At the DFT-r2SCAN level, a Zn atom (bonded to 3 O; 3.89 Å from the defect) at an O vacancy (charge 0; the missing O was bonded to 1 Ga and 3 Zn; nearest metals Zn at 1.6 Å, Zn at 1.7 Å, Ga at 1.8 Å, Zn at 2.3 Å and Zn at 3.5 Å) in amorphous Ga-Zn mixed oxide with a molar Ga-to-Zn ratio of 1:2 (remark: such values missed their lab check; a learned potential made the glass) shows a zinc-67 quadrupolar coupling C_Q of 46.4 MHz and an asymmetry η_Q of the quadrupole coupling tensor of 0.45. At the HSE06 on r²SCAN geometries level, a Zn atom (with a share of the trapped electrons; neighbours O at 1.96, 1.97 and 2.04 Å; nearest metal Zn at 2.51 Å; 1.63 Å from the defect) at an O vacancy (charge 0; the missing O was bonded to 1 Ga and 3 Zn; nearest metals Zn at 1.5 Å, Zn at 1.6 Å, Zn at 1.6 Å, Ga at 2.6 Å and Zn at 3.2 Å) in amorphous Ga-Zn mixed oxide with a molar Ga-to-Zn ratio of 1:5 (remark: such values missed their lab check; a learned potential made the glass; the sign means little, as η is near 1) shows a zinc-67 quadrupolar coupling C_Q of 14.0 MHz and an asymmetry η_Q of the quadrupole coupling tensor of 0.89. At the HSE06 on r²SCAN geometries level, a Zn atom (neighbours O at 2.03, 2.04, 2.18 and 2.44 Å; H at 1.63 Å; nearest metal Zn at 3.00 Å; 1.63 Å from the defect) at two interstitial H from a split H2 (charge 0; as one H on metal and a hydroxyl; the metals nearest to either H are Zn at 1.6 Å, Zn at 2.3 Å, Zn at 2.4 Å, Zn at 2.4 Å and Zn at 2.6 Å) in amorphous In-Zn mixed oxide with a molar In-to-Zn ratio of 1:3 (remark: such values missed their lab check; a learned potential made the glass) shows a zinc-67 quadrupolar coupling C_Q of -27.7 MHz and an asymmetry η_Q of the quadrupole coupling tensor of 0.82. At the LAK on r²SCAN geometries level, a Zn atom (bonded to 4 O; 3.72 Å from the defect) at an O vacancy (charge 0; the missing O was bonded to 1 Ga and 3 Zn; nearest metals Ga at 1.6 Å, Zn at 1.7 Å, Zn at 1.8 Å, Zn at 2.7 Å and Zn at 3.0 Å) in amorphous InGaZnO_x (In/Ga/Zn molar ratio 1/3/6) (remark: such values missed their lab check; a learned potential made the glass; the sign means little, as η is near 1) shows a zinc-67 quadrupolar coupling C_Q of -19.2 MHz. According to DFT-r2SCAN, a Zn atom (bonded to 5 O; 3.43 Å from the defect) at an O vacancy (charge +2; the missing O was bonded to 3 In; nearest metals In at 1.9 Å, In at 2.2 Å, In at 2.5 Å, In at 3.0 Å and In at 3.2 Å) in amorphous In-Zn mixed oxide with a molar In-to-Zn ratio of 2:1 (remark: such values missed their lab check; a learned potential made the glass) has a zinc-67 quadrupolar coupling C_Q of 26.4 MHz and an asymmetry η_Q of the quadrupole coupling tensor of 0.27. According to HSE06 on r²SCAN geometries, a Zn atom (bonded to 4 O at 1.94 to 2.02 Å) in amorphous In-Zn oxide (In:Zn = 1:2) (defect-free, quenched sample 4) (remark: such values missed their lab check; a learned potential made the glass) has a zinc-67 quadrupolar coupling C_Q of 15.0 MHz. At the DFT-r2SCAN level, a Zn atom (bonded to 4 O at 1.86 to 2.10 Å) in amorphous Ga-Zn mixed oxide with a molar Ga-to-Zn ratio of 2:1 (undefected host, quenched structure no. 3) (remark: such values missed their lab check; a learned potential made the glass) shows a zinc-67 quadrupolar coupling C_Q of -30.0 MHz and an asymmetry η_Q of the quadrupole coupling tensor of 0.65. According to HSE06 on r²SCAN geometries, a Zn atom (bonded to 4 O; 2.75 Å from the defect) at interstitial H (charge -1; as a hydroxyl; nearest metals Zn at 2.5 Å, Zn at 2.5 Å, Zn at 2.6 Å, Zn at 2.7 Å and In at 2.9 Å) in amorphous In-Zn mixed oxide with a molar In-to-Zn ratio of 1:5 (remark: such values missed their lab check; a learned potential made the glass; it may ionize in a larger cell; metals trap two of the electrons, and in HSE06 such forms are almost never as stable as charge +1; includes a lasting rearrangement of the glass) has a zinc-67 quadrupolar coupling C_Q of 11.9 MHz.